Calculated properties

We ran r²SCAN on Cd<sub>8</sub>Ag<sub>4</sub>Rb (space group I4/mmm) and found that its density is 8.21 g cm⁻³, its energy relative to the most stable decomposition products is 40 meV/atom, its crystal binding energy relative to isolated atoms is 1.64 eV/atom and its N(E<sub>F</sub>) is 0.41 per eV per atom.
When GaIn<sub>2</sub>Cu<sub>3</sub>Se<sub>6</sub> (space group C2) is calculated with r²SCAN+rVV10, the cell volume per atom is 23 Å3/atom.
We ran r²SCAN on the (0001) surface of YAl2Si2 (space group P-3m1) and found that its γ<sub>surf</sub> is 0.9 J m-2.
When Ni20AlB14 (space group Fm-3m) is calculated with r²SCAN, the heat of formation is -0.3 eV/atom.
When Hf4Co2Cd5 (space group P2/m) is calculated with r²SCAN, the heat of formation is -0.1 eV/atom.
When CuPt<sub>2</sub>Sr<sub>2</sub> (space group Immm) is calculated with r²SCAN, the heat of formation is -0.7 eV/atom.
We ran r²SCAN on Nb4Re (space group R-3m) and found that its heat of formation is -0.2 eV/atom.
We ran r²SCAN on AlFe<sub>4</sub>Si<sub>3</sub> (space group R3) and found that its density is 6.11 g cm⁻³, its energy relative to the most stable decomposition products is 39 meV/atom, its crystal binding energy relative to isolated atoms is 4.79 eV/atom and its N(E<sub>F</sub>) is 0.58 per eV per atom.
When Zn<sub>2</sub>La<sub>2</sub>O<sub>5</sub> (space group Pnma) is calculated with r²SCAN, the total magnetic moment per atom is 0.0 μ_B/atom.
When Fe<sub>3</sub>MnZr<sub>2</sub>(11-20) (space group R-3m) is calculated with r²SCAN, the γ<sub>surf</sub> is 2.4 J m-2.
We ran r²SCAN on an interstitial hydrogen atom (H<sub>i</sub>) in Cu<sub>15</sub>Ni<sub>2</sub>Y<sub>2</sub> (space group C2/m) and found that its E<sub>b</sub> of one added H atom is 0.11 eV, its volume occupied by a single inserted H atom is 2.0 Å3 and its change in total magnetic moment of the cell on adding one H atom is 0.00 μ_B.
When a dilute Ni solute in Ta5NbC6 (space group C2/m) is calculated with r²SCAN, the dissolution energy of nickel is 1.87 eV, the E<sub>sol</sub>(Ni) at the solubility limit is 2.04 eV and the change in crystal volume on incorporating a single nickel impurity is 7.2 Å3.
We ran r²SCAN on HgIn4P4S (space group R3m) and found that its density is 5.25 g cm⁻³, its energy relative to the most stable decomposition products is 20 meV/atom and its crystal binding energy relative to isolated atoms is 3.02 eV/atom.
When Pt<sub>3</sub>U (space group Pm-3m) is calculated with r²SCAN, the density is 19.10 g cm⁻³, the energy relative to the most stable decomposition products is 11 meV/atom, the crystal binding energy relative to isolated atoms is 6.50 eV/atom and the N(E<sub>F</sub>) is 1.03 per eV per atom. Experiment gives Pt3U (DO19 type, P63/mmc) a density of 19.43 g/cm³ (X-ray density, X-ray diffraction).
When Cd<sub>4</sub>CaO<sub>5</sub> (space group P-6m2) is calculated with r²SCAN+rVV10, the total magnetic moment per atom is 0.0 μ_B/atom.
We ran HSE on In<sub>7</sub>LaSe<sub>20</sub> (space group Cm) and found that its calculated minimum vertical gap between the valence and conduction bands is 1.51 eV and its calculated band gap with SOC is 1.43 eV.
We ran r²SCAN+U ΔSCF, scaled to measurement on X1-gadolinium oxyorthosilicate and found that its estimated position of the lowest-energy 4f–5d absorption of trivalent cerium is 3.24 eV.
When Bi<sub>3</sub>DyO<sub>6</sub> (space group R-3) is calculated with r²SCAN, the modulus of rigidity is 33 GPa and the E is 83 GPa.
When Cu9Co3B8O24 (space group P1) is calculated with r²SCAN+U, the total magnetic moment per atom is 0.0 μ_B/atom.
We ran r²SCAN on Zr<sub>3</sub>YN<sub>4</sub> (space group Pm-3m) and found that its heat of formation is -1.9 eV/atom.
When SnK<sub>2</sub>Te<sub>3</sub> (space group Cmce) is calculated with r²SCAN+rVV10, the modulus of rigidity is 11 GPa and the E is 27 GPa.
When LaPTe<sub>4</sub> (space group P-1) is calculated with rev-vdW-DF2, the heat of formation is -0.5 eV/atom.
We ran DFT-LDA on the (103) surface of Zr2Ge (space group I4/mcm) and found that its γ<sub>surf</sub> is 2.3 J m-2.
We ran a constant relaxation time in r²SCAN with spin-orbit coupling on HfGeTe<sub>3</sub> (space group Pnma) (temperature: 300) and found that its undoped Seebeck coefficient at 300 K is -70 uV/K.